We ran LDA on kawazulite (Bi₂Te₂Se) (-1.5% axial strain in the [11̄00] direction) and found that its lowest optical phonon at the zone centre (negative if imaginary) is 42.36 cm⁻¹. When YScSb2 [R-3m] is calculated with PET-OMAD-S (machine-learned potential), the elastic constant C44 is 55.64 GPa, the Poisson's ratio (Hill average) is 0.259, the longitudinal speed of sound in a polycrystal is 4.415 km/s, the transverse speed of sound in a polycrystal is 2.516 km/s and the elastic Debye temperature is 279.4 K. We ran DD-r²SCANH on LaPbO₂Br [I4mm] and found that its calculated band gap is 4.8 eV. As measured, unstrained ZrO2 (monoclinic, P21/c) has a highest zone-centre phonon of 757 cm⁻¹ (highest Raman-active mode, Raman spectroscopy). We ran r2SCAN on ZrO₂ [Pbca] (in the SnO₂ lattice) (remark: without LO-TO splitting) and found that its highest zone-center phonon frequency is 849 cm⁻¹. We ran r2SCAN on ReB2-type RuB₂ (+2% strain along [0001], no Poisson relaxation) (remark: doubtful) and found that its density of states within about 0.2 eV of the Fermi level is 0.352 states/eV per atom. We ran HSE06 on Ta₂Al₃ [P4/m] and found that its calculated band gap is 0.0 eV. When Ta₇Pt [I4/mmm] (-1.5% strain along [100], no Poisson relaxation) is calculated with HSE06 (remark: without LO-TO splitting), the highest zone-center phonon frequency is 200 cm⁻¹. When SnBi₄S₇ [P3̄m1] (+2.4% axial strain in the [112̄0] direction) is calculated with rVV10, the energy relative to the unstrained cell is 3.128 meV/atom and the uniaxial stress, positive in tension is 1.564 GPa. We ran r²SCAN+D3(BJ)-ATM on Zn2Al [Cmmm] and found that its volume is 15 Å³ per atom. When NaCa₂PO [P4/mmm] is calculated with r²SCAN+D3(BJ), the formation energy is -1.9 eV per atom. When HfAg3S4 [P-43m] is calculated with HSE06, the calculated band gap is 0.0 eV. When HfZr₅In₃N₃ [Cm] is calculated with GAM, the volume is 18 Å³ per atom. When Sr₂BaAl [P4mm] is calculated with SevenNet-0 (machine-learned potential), the lowest optical phonon at the zone centre (negative if imaginary) is 40.98 cm⁻¹. We ran rVV10 on SbSCl [C2/m] and found that its calculated smallest direct gap is 1.666 eV. We ran PBEsol on KTlPb₂Br₆ [R3] (remark: without LO-TO splitting) and found that its highest zone-center phonon frequency is 147 cm⁻¹. When Fr₂Au₆SeS₃ [Cm] is calculated with PBEsol, the calculated band gap is 1.7 eV.